{"formula": "Li₅NCl₂", "sg": "No. 166", "xc": "r2SCAN+rVV10", "mass density [g/cm³]": 1.86, "signed distance to the hull of all other phases (positive above) [meV per atom]": 0, "cohesive energy of the solid [eV atom⁻¹]": 3.25}